DFT results

According to DFT-PBEsol, the band of the scissor of CH2 bonded to C and N (mixed with the antisymmetric deformation of CH3 bonded to C; 2 modes per cell) at the reacting site after the step Si-H* + Hf(NEtMe)4 → Si-Hf(NEtMe)3* + HNEtMe on Si(111), with one H on each top Si atom (1.2 nm² cell) (remark: not checked against measurements; the product may have lower forms) has an infrared intensity I<sub>⊥</sub> (per cell, field perpendicular to the surface plane) of 0.5 km/mol.

According to DFT-PBEsol, the band of the antisymmetric Si-C stretch of CH3 bonded to Si (mixed with the skeletal bend at Si bonded to two C and two O; rock of CH3 bonded to Si; one mode per cell) at the reacting site after the step O-H* + SiMe3(OEt) → O-SiMe2(OEt)* + CH4 on a-SiO<sub>2</sub> surface at a coverage of 4.1 OH/nm² (cell area 1.5 nm²) (remark: not checked against measurements; one small patch, and a learned potential made the glass; the product may have lower forms) has an infrared intensity I<sub>⊥</sub> (per cell, field perpendicular to the surface plane) of 0.5 km/mol.

At the rev-vdW-DF2 level, the band of the antisymmetric N-H stretch of NH2 bonded to two Ru (2 modes per cell) at the reacting site after the step N2H4 → NH2* + NH2* (N2H4 dissociates at its N-N bond) on bare Ru(0001) (1.0 nm² cell) (remark: not checked against measurements; the product may have lower forms) shows an infrared intensity I<sub>⊥</sub> (per cell, field perpendicular to the surface plane) of 0.0 km/mol.

At the r2SCAN+rVV10 level, the band of the O-H stretch of hydrogen-bonded OH bonded to two Zn (one mode per cell) at the reacting site before the step O-H* + O-WF5* → (O)2WF4* + HF (earlier: WF6 binds at O-H and loses F as HF) on a-InGaZnO<sub>4</sub> surface at a coverage of 6.9 OH/nm² (cell area 1.2 nm²) (remark: not checked against measurements; one small patch, and a learned potential made the glass) shows an infrared intensity I<sub>⊥</sub> (per cell, field perpendicular to the surface plane) of 60 km/mol.

At the r2SCAN+rVV10 level, the band of the O-H stretch of OH bonded to two Al (one mode per cell) at the reacting site before the step O-SiMe3* + TiCl4 → O-TiCl3* + SiMe3Cl (earlier: SiMe3(NMe2) binds at O-H and loses NMe2 as HNMe2) on hydroxylated alpha-Al<sub>2</sub>O<sub>3</sub> (0001) carrying 15.3 × 10¹⁴ bridging OH/cm² (cell area 1.4 nm²) (remark: not checked against measurements) shows an infrared intensity I<sub>⊥</sub> (per cell, field perpendicular to the surface plane) of 5.1 km/mol.

At the DFT-PBEsol level, the band of the rock of CH3 bonded to N (mixed with the rock of CH3 bonded to C; the higher in wavenumber of 2 such; 3 modes per cell) at the reacting site after the step Si-H* + Hf(NEtMe)4 → Si-Hf(NEtMe)3* + HNEtMe on H-terminated Si<sub>0.5</sub>Ge<sub>0.5</sub>(100)-(2×1) (one H per dimer atom) (cell area 1.2 nm²) (remark: not checked against measurements; one random arrangement of the alloy; the product may have lower forms; rough, from few k-points) shows an absolute IR intensity A per cell (E ∥ surface, both directions summed) of 190 km/mol.

According to rev-vdW-DF2, the band of the symmetric Si-C stretch of CH3 bonded to Si (mixed with the Si-C stretch of CH3 bonded to Mg and Si; one mode per cell) at the reacting site after the step SiMe3(NMe2) → SiMe3* + NMe2* on bare MgO(100) (cell area 1.4 nm²) (remark: not checked against measurements; the product may have lower forms) has an infrared intensity I<sub>⊥</sub> (per cell, field perpendicular to the surface plane) of 1.1 km/mol.

At the rev-vdW-DF2 level, the band of the rock of SiH3 bonded to Ge (2 modes per cell) at the reacting site after the step SiH4(g) → SiH3* + H* (at the two atoms of one dimer (bare Ge and bare Ge)) on Ge(001)-2×1 with adsorbed Cl on all spectator sites (cell area 2.6 nm²) (remark: not checked against measurements; the product may have lower forms) shows an infrared intensity I<sub>⊥</sub> (per cell, field perpendicular to the surface plane) of 0.8 km/mol.

According to DFT-PBEsol, the band of the symmetric N-C stretch of CH3 bonded to N (one mode per cell) at the reacting site before the step NMe2* + H* → HNMe2 (earlier: HNMe2 dissociates at a bond to H) on Ir(111) with no preadsorbed species (cell area 1.0 nm²) (remark: not checked against measurements) has an infrared intensity I<sub>⊥</sub> (per cell, field perpendicular to the surface plane) of 3.9 km/mol.

At the r2SCAN+rVV10 level, the band of the antisymmetric N-H stretch of NH2 bonded to N and Rh (one mode per cell) at the reacting site after the step N2H4 → NHNH2* + H* (N2H4 dissociates at a bond to H) on Rh(111) with no preadsorbed species (cell area 1.0 nm²) (remark: not checked against measurements; the product may have lower forms) shows an infrared intensity I<sub>⊥</sub> (per cell, field perpendicular to the surface plane) of 0.0 km/mol.

At the DFT-PBEsol level, the band of the scissor of NH2 bonded to Hf and Si (2 modes per cell) at the reacting site after the step N-H* + N-HfCl3* → (N)2HfCl2* + HCl (earlier: HfCl4 binds at N-H and loses Cl as HCl) on β-Si<sub>3</sub>N<sub>4</sub>(0001) functionalized with NH<sub>2</sub> at 6.0/nm² and NH at 6.0/nm² (cell area 1.5 nm²) (remark: not checked against measurements; another conformer than in r2SCAN+rVV10; the product may have lower forms; rough, from few k-points) shows an absolute IR intensity A per cell (E ∥ surface, both directions summed) of 22 km/mol.

At the DFT-PBEsol level, the band of the twist of CH2 bonded to two C (mixed with the twist of CH2 bonded to C and Si; one mode per cell) at the reacting site after the step O-H* + Si(nPr)Cl3 → O-Si(nPr)Cl2* + HCl on hydroxylated (-111) surface of monoclinic HfO<sub>2</sub> with 2.3 terminal OH/nm² and 2.3 bridging OH/nm² (cell area 1.3 nm²) (remark: not checked against measurements; the product may have lower forms; rough, from few k-points) shows an absolute IR intensity A per cell (E ∥ surface, both directions summed) of 1.6 km/mol.

At the DFT-PBEsol level, the band of the bend of CH bonded to two C and Cu (the 7th highest in wavenumber of 8 such; 2 modes per cell) at the reacting site after the step RuCp2 → Ru(C5H5)* + C5H5* on Cu(111) with no preadsorbed species (cell area 0.9 nm²) (remark: not checked against measurements; the product may have lower forms) shows an infrared intensity I<sub>⊥</sub> (per cell, field perpendicular to the surface plane) of 20 km/mol.

According to DFT-PBEsol, the band of the umbrella of CH3 bonded to three Mo (mixed with the antisymmetric deformation of CH3 bonded to three Mo; one mode per cell) at the reacting site after the step OMe* → O* + CH3* (earlier: OMe is adsorbed alone) on bare Mo(110) (1.1 nm² cell) (remark: not checked against measurements; the product may have lower forms) has an infrared intensity I<sub>⊥</sub> (per cell, field perpendicular to the surface plane) of 17 km/mol.

At the rev-vdW-DF2 level, the band of the rock of CH3 bonded to N (the 2nd highest in wavenumber of 4 such; one mode per cell) at the reacting site after the step SiMe3(NMe2) → SiMe3* + NMe2* on bare Au(111) (1.2 nm² cell) (remark: not checked against measurements; the real surface's full reconstruction is left out; the product may have lower forms) shows an infrared intensity I<sub>⊥</sub> (per cell, field perpendicular to the surface plane) of 0.0 km/mol.